DFT results

Q: What does r²SCAN+rVV10 give for GaSnAgF6 (No. 143) ((0001) plane strained biaxially by +0.75%)?
A: The lattice constant a is 5.603 Å, the unit-cell parameter c is 4.327 Å, the ρ_calc is 5.791 g cm⁻³, the ⟨dNN⟩ is 2.028 Å, the distance from tin to the closest atom in its first coordination shell is 2.382 Å and the largest Sn–ligand distance in the first coordination shell is 2.474 Å.

Task: estimate the r2SCAN meta-GGA result for SnAg2BaSe3Te (No. 1).
Answer: lattice constant a 6.737 Å, b lattice parameter 6.765 Å, unit-cell parameter c 6.894 Å, ρ_calc 5.760 g cm⁻³, ⟨dNN⟩ 2.682 Å and distance from tellurium to the closest atom in its first coordination shell 2.680 Å